Within r2SCAN on r2SCAN+rVV10 geometries, a surface Rh atom (bonded to 9 Rh, and to O of the adsorbate; 0.1 Å above the adsorbate-free surface's top heavy atom; one of 3 alike) beside reacted N2O (split into N2 (on Rh) and O (on Rh)) on pristine rhodium (111) substrate (coverage = 1.01/nm2) (remark: other products may be lower) is found to have a Bader effective charge of rhodium in the ground state of 0.20 e, a Bader charge on Rh in the core-hole state, including the charge of the hole of 0.06 e and a range of initial-state Rh 3d5/2 core-level shifts among like atoms (max − min) of 0.06 eV.